DFT results

At the r2SCAN+rVV10 level, a (102)-oriented surface of Cs3AsTe4 [Pnma] shows a surface energy of 0.30 J m⁻².
According to Boltzmann equation in r2SCAN+U, NaCuO2 (sodium cuprate(III)) [Cmcm] (temperature: 300) has an orientation-averaged phonon thermal conductivity at T = 300 K from r²SCAN+U Boltzmann transport calculations of 15.03 W/m-K, a lattice thermal conductivity along the least conductive direction at 300 K (r2SCAN+U) of 4.88 W/m-K, a ratio of the largest to the smallest principal lattice thermal conductivity at 300 K in r2SCAN with a Hubbard U correction of 6.9, a r2SCAN+U average phonon linewidth-to-frequency ratio at 300 K of 2.0 % and a wave-like tunneling fraction of the lattice thermal conductivity at 300 K from the Boltzmann transport equation with r2SCAN+U of 2.00 %.
According to a learned potential, harmonic, on a structure that the potential relaxed and DFT didn't, CoNiB2 [P21/m] has a minimum optical mode frequency at Γ from a machine-learning force field (MLFF, imaginary modes negative) of 197 cm⁻¹, a highest zone-centre mode wavenumber from an ML force field neglecting LO/TO splitting of 801 cm⁻¹, a lowest phonon frequency at cell-doubling wavevectors from a machine-learning potential (negative if imaginary) of 126 cm⁻¹, a wavenumber of the largest imaginary mode from a machine-learned force field (written as negative, 0 if absent) of 0 cm⁻¹, a highest phonon frequency from a machine-learned interatomic potential of 802 cm⁻¹ and a first moment of the normalised phonon DOS from a machine-learned potential of 400 cm⁻¹.
According to r2SCAN, hexagonal PtPb has a rigidity modulus of 34 GPa and a Young's modulus of 93 GPa.
According to r2SCAN, Sc3ZrN3 [Cm] has a magnetization M of 0.00 Bohr magnetons per atom.
At the r2SCAN level, LiNiF3 [R-3c] shows a rigidity modulus of 39 GPa and a Young's modulus of 102 GPa.
According to HSE06, BaSr3Pd2O6 [Pmm2] has a computed E_g (direct) of 2.26 eV.
At the r2SCAN level, CoCuAl3 [C2/m] shows a V/N of 13.9 A^3/atom.